Calculated properties

r2SCAN gives monoclinic Pd4Zr3As4 (space group Pm) a magnetic moment per atom of 0.0 Bohr magnetons per atom.

r2SCAN gives orthorhombic SnSc2S4 (space group Pnma) a V/N of 22 A^3/atom.

r2SCAN gives orthorhombic MnVTiZrGe2 (121) (space group Pmc21) a specific surface energy of 1.8 J m-2.

r²SCAN+DMFT at 600 K with a fixed double counting, paramagnetic predicts that orthorhombic Mn3B (space group Cmcm) (double counting: fixed, bands: r2scan, kelvin: 600) has a DMFT gap in the paramagnetic phase of 0.0 eV, a DMFT local moment m_loc on long timescales of 1.78 μB and a maximum root-mean-square z component of the instantaneous local moment in DMFT of 2.60 μB.

r²SCAN+rVV10 gives rhombohedral bismuth (space group R-3m) a V/N of 36 A^3/atom.

r2SCAN gives the (310) surface of SrMo8O12 (space group P4/mnc) (remark: perhaps lowered by a distortion) a specific surface energy of 1.8 J m-2.

r²SCAN+U gives orthorhombic MoMn2MgO6 (space group Pna21) a max. atomic moment of 4.12 μB, a magnetic polarization J of 0.00 T and a FM stabilisation energy against the most favourable competing order of -18.6 meV per magnetic atom.

PBEsol predicts that Ti4MoAl (space group P3m1) has a calculated E_gap of 0.0 eV.

r2SCAN predicts that tetragonal IrMgNaH6 (space group P4/nmm) has a ΔEf of -0.5 eV atom⁻¹.

r²SCAN+rVV10 gives monoclinic GaBi3Se6 (space group P21/m) a ΔEf of -0.4 eV atom⁻¹.

r2SCAN predicts that Mn3BC (space group Cmcm) has a calculated E_gap of 0.0 eV.

r²SCAN+rVV10 gives trigonal Ge3MoSe6 (space group P3m1) a V/N of 23 A^3/atom.